Simulation summary

With MACE-MPA-0 (machine-learned potential), we obtain for NiPtSi2Ti2 (Pmn21, No. 31) a Voigt–Reuss–Hill shear modulus of 87.11 GPa, an E_VRH of 224.2 GPa, a polycrystalline Poisson's ratio ν (Hill average) of 0.287, a polycrystalline P-wave velocity of 6.073 km s⁻¹, a transverse elastic wave velocity in the polycrystal of 3.320 km s⁻¹ and a θ_D^el of 455.1 K.
Calculations on β-O3Te (uniaxial strain ∥ [0001]: +1.6%) with DFT-HSE06 yield a theoretical min. direct gap of 2.806 eV.
With MACE-MPA-0 (machine-learned potential), we obtain for Co2Ni2Ru (R-3m, No. 166) an elastic stiffness constant C44 of 101.4 GPa, a polycrystalline Poisson's ratio ν (Hill average) of 0.283, a polycrystalline P-wave velocity of 6.233 km s⁻¹, a transverse elastic wave velocity in the polycrystal of 3.429 km s⁻¹ and a θ_D^el of 500.0 K.
Calculations on Al3CoPt2 (P4/mmm, No. 123) with DFT-HSE06 yield an elastic stiffness constant C33 of 274.7 GPa, an elastic stiffness constant C44 of 81.15 GPa, a polycrystalline Poisson's ratio ν (Hill average) of 0.318, a polycrystalline P-wave velocity of 5.337 km s⁻¹, a transverse elastic wave velocity in the polycrystal of 2.758 km s⁻¹ and a θ_D^el of 388.3 K.